Simulation summary

clean Si(001)-(2×1) surface, neutral Ge atom on Si's site, 2.36 nm² cell by r2SCAN+rVV10 (remark: this method missed its lab check) => segregation energy from the ninth atomic layer to the top atomic layer (negative if favourable) -0.34 eV, segregation energy from the ninth atomic layer to the second atomic layer (negative if favourable) -0.01 eV, segregation energy from the ninth atomic layer to the third atomic layer (between the dimer rows) (negative if favourable) -0.04 eV, segregation energy from the ninth atomic layer to the third atomic layer (under a dimer row) (negative if favourable) 0.03 eV, segregation energy from the ninth atomic layer to the fourth atomic layer (between the dimer rows) (negative if favourable) -0.04 eV, segregation energy from the ninth atomic layer to the fourth atomic layer (under a dimer row) (negative if favourable) 0.02 eV
a 2-atom Cu cluster on bare AlN(10-10), lowest flat-lying form by r2SCAN+rVV10 (remark: the flat form isn't level) => shortest Cu-Cu distance within the cluster 2.25 Å, shortest distance to a surface N atom 1.90 Å, net Bader charge on the cluster -0.17 e, net Hirshfeld spin moment on the cluster 0.0 μB, adhesion energy against the free cluster frozen in this shape (positive if bound) 3.57 eV
SiO2(101) (α-cristobalite, 4.9 single Si-OH/nm²), ordered monolayer of the aminosilane C6H17NSi (O-H* + R-SiMe2(NMe2) → O-SiMe2R* + HNMe2, R = ethyl), 2.45 molecules per nm², 2 per cell by rev-vdW-DF2 (remark: this kind of calculation missed its lab check; such changes were mostly too negative) => change in work function on coating (the step in the vacuum level, with no band bending) -0.82 eV
the transition state of the gas-phase abstraction RhCl(CO)2 + H → Rh(CO)2 + HCl, doublet path by ωB97X-D3(BJ) => Rh-Cl distance (breaking bond) 2.55 Å, Rh-Cl Mayer bond order (breaking bond) 0.33, H-Cl distance (forming bond) 1.31 Å, H-Cl Mayer bond order (forming bond) 0.88
fourth transition state in the aqueous cleavage of the Si-N bond of Si(NH2)F2-NH2 (a cluster model of silicon nitride) by water (helped by H3PO4), 3 further explicit waters, etchant at 1 mol/L, associative path; at this point: H transfer by ωB97M-V/SMD//B3LYP-D4 => Si-N Wiberg bond order (bond to the leaving group) 0.47, intrinsic atomic orbital charge on the central Si 1.89 e, intrinsic atomic orbital charge on the leaving N -0.76 e
zb-GaN:Ca,Ta with Ca on 16.7% and Ta on 8.33% of cation sites, stress-free, one quasi-random Ga36Ca8Ta4N48 cell by DFT-LDA (remark: the same calculation in HSE06 missed its lab check) => calculated band gap (counting any defect levels) 0.8 eV
interstitially incorporated Cu in amorphous TeO2, charge -1, Fermi level at mid-gap, mean over cells' lowest sites by r²SCAN (remark: not checked against measurements; a learned potential made the glass) => solution energy (against bulk Cu) 0.96 eV, solution energy (against a free Cu atom) -2.93 eV
Re (P63/mmc), Y on Re's site at the I2 stacking fault on (0001) by r²SCAN (remark: this method missed its lab check) => change in the fault energy per 1% of sites (estimated for a dilute random solution) -69.3 mJ/m²
α-aluminum trifluoride (R-3c), Ru in an interstitial position by r2SCAN with HSE06 band edges (remark: a lower state may be missing; an unsure finite-size correction; the guest may have taken a host atom's site) => zero phonon line (electron capture at charge +3) 7.04 eV, relaxation energy (electron capture at charge +3) 1.38 eV, emission width at 300 K (electron capture at charge +3) 0.70 eV
reaction RuCp2* → Ru(Cp)* + (Cp)* on Ru(0001) precovered with 7.5 NH per nm², 1.59 nm² cell by RPBE//rev-vdW-DF2 (remark: the barrier may be too high, as the path starts above the reactants' lowest state; DFT didn't follow the whole path; the reactant is unbound in this method, so this means little) => activation barrier from the adsorbed reactant 2.90 eV
ferroelectric Pca2_1 HfO2(001) film sandwiched between Ti-terminated TiN(111) electrodes under short-circuit conditions, 6 cation planes thick, rock-salt TiN strained to fit the film, abrupt single-domain model, polarization counted from cubic fluorite by LDA on r2SCAN+rVV10 geometries (remark: the same calculation in HSE06 missed its lab check; the film is so thin that its interfaces distort its middle) => electron barrier (interface that the polarization points away from) 0.88 eV, electron barrier (interface that the polarization points toward) 0.98 eV, hole barrier (interface that the polarization points away from) 3.40 eV, hole barrier (interface that the polarization points toward) 3.30 eV
2H-tungsten(IV) selenide, Na-for-W substitution by HSE => transition level above valence band (0/-1) 0.48 eV, transition level below conduction band (0/-1) 1.04 eV, transition level above valence band (-1/-2) 0.93 eV, transition level below conduction band (-1/-2) 0.59 eV
amorphous oxide with a metal composition of In:Ga:Zn = 1:1:4, Zn atom (bonded to 4 O; 3.81 Å from the defect) at interstitial H (charge -1; as H on metal; nearest metals Ga at 1.6 Å, In at 2.2 Å, Zn at 2.5 Å, In at 3.4 Å and Ga at 3.5 Å) by r²SCAN (remark: such values missed their lab check; a learned potential made the glass; usually not the lowest form at this charge; includes a lasting rearrangement of the glass) => quadrupole coupling C_Q of ⁶⁷Zn 14.3 MHz, field-gradient asymmetry η 0.58
polar Pca2₁ ZrO2 with cation-site La and anion-site F fractions of 3.12% and 1.56% respectively, stress-free, one quasi-random Zr31LaO63F cell by r2SCAN+rVV10 => mean Bader charge of La 2.17 e, mean Bader charge of Zr 2.69 e, mean Bader charge of O -1.35 e, mean Bader charge of F -0.81 e
regular Si-O bond near the interface of nitrided SiO2 on 4H-SiC(11-20), 0.7 Å into the amorphous SiO2 from interface 1, total charge 0, reaction: Si-O + H2O → Si-OH + H-O by HSE (remark: one path at one site in one model; may include a change elsewhere in the stack; not checked against measurements) => energy of the initial state relative to the neutral site alone and H2O in the gas 0.93 eV, energy of the transition state relative to the neutral site alone and H2O in the gas 2.21 eV, energy of the final state relative to the neutral site alone and H2O in the gas 1.93 eV
gaseous TaF5(CO), name: carbonylpentafluorotantalum by ωB97M-V without VV10//ωB97X-D3(BJ) => dipole moment 2.04 D
InGaZnO4 (amorphous, quench rate = 270 K/ps), In atom (with a share of the trapped electrons; neighbours O at 2.22, 2.25, 2.25, 2.28 and 2.30 Å; nearest metal Ga at 2.92 Å; 1.92 Å from the defect) at an O vacancy (charge 0; the missing O was bonded to 1 In, 1 Ga and 2 Zn; nearest metals Ga at 1.5 Å, In at 1.9 Å, Zn at 2.2 Å, Zn at 2.5 Å and In at 3.5 Å) by r²SCAN (remark: not checked against measurements; a learned potential made the glass; with the core hole its sign may differ) => initial-state In 1s binding-energy shift (relative to its element's mean in the defect-free film) 0.29 eV, initial-state In 1s binding-energy shift (relative to the same atom without the defect) 0.42 eV
the gas-phase dissociation GaH2(OH) → GaH(OH) + H by r2SCAN-D4//ωB97X-D3(BJ) (remark: not checked against measurements) => bond dissociation energy at 0 K 3.22 eV
bixbyite In2O3 (Ia-3), K on In's site, on the 8a site with 6 O neighbours at a mean 2.18 Å by r²SCAN (remark: this charge state isn't settled) => distance from the K atom to its nearest neighbour, O (charge +3) 2.41 Å, displacement of the K atom from the lattice site (charge +3) 1.09 Å, distance from the K atom to its nearest neighbour, O (charge +1) 2.38 Å, displacement of the K atom from the lattice site (charge +1) 0.93 Å, distance from the K atom to its nearest neighbour, O (charge 0) 2.51 Å, displacement of the K atom from the lattice site (charge 0) 0.02 Å
gas-phase reaction TaCl4(OtBu) → TaCl4 + OtBu by CCSD(T)//PBE0-D3(BJ) (remark: not checked against measurements) => bond dissociation enthalpy at 298 K 420.7 kJ/mol
gas-phase reaction SiF3(NHiPr) → SiF3(NH2) + propene by r2SCAN-D4//PBE0-D3(BJ) (remark: not checked against measurements) => reaction enthalpy at 298 K 68.9 kJ/mol
amorphous SiO2 capacitor with TiN(001) electrodes and 1.7 excess O atoms per nm², N vacancy (4.2 Å into the electrode from the electrode's outer plane; nearest its centre are Ti at 2.1 Å, Ti at 2.2 Å and Ti at 2.2 Å) in a stack by PBEsol on r2SCAN geometries (remark: atoms' shifts narrowly missed their lab check; one small model of the interface) => initial-state Ti 2p binding-energy shift caused by the defect (one atom 2.1 Å from the defect's centre) -0.40 eV, initial-state Ti 2p binding-energy shift caused by the defect (one atom 2.2 Å from the defect's centre, the lower in value of 2 sorts there) -0.40 eV, initial-state Ti 2p binding-energy shift caused by the defect (mean over 4 atoms 2.2 Å from the defect's centre, the higher in value of 2 sorts there) -0.27 eV, initial-state N 1s binding-energy shift caused by the defect (mean over 4 atoms 3.0 Å from the defect's centre, the 3rd highest in value of 3 sorts there) -0.04 eV, initial-state N 1s binding-energy shift caused by the defect (mean over 6 atoms 3.0 Å from the defect's centre, the 2nd highest in value of 3 sorts there) 0.04 eV, initial-state N 1s binding-energy shift caused by the defect (one atom 3.0 Å from the defect's centre, the highest in value of 3 sorts there) 0.08 eV
gas-phase reaction WCl5(OSiMe3) → WCl5 + OSiMe3 by a collision-limit estimate on ωB97M(2)//PBE0-D3(BJ) (remark: not checked against measurements; spin-orbit coupling is treated only roughly) => log10 of an upper bound on the high-pressure rate constant in s⁻¹ (200 °C) -18.7, log10 of an upper bound on the high-pressure rate constant in s⁻¹ (300 °C) -12.0, log10 of an upper bound on the high-pressure rate constant in s⁻¹ (400 °C) -7.3
free pair of neutral bismuth atoms, lowest electronic state found, classical scattering by the repulsive part of the potential, by centre-of-mass energy by scalar-relativistic r2SCAN (remark: not checked against measurements) => momentum-transfer cross section (at 100 eV) 6.58 Å², momentum-transfer cross section (at 300 eV) 4.40 Å², momentum-transfer cross section (at 1000 eV) 2.62 Å², momentum-transfer cross section (at 3000 eV) 1.49 Å²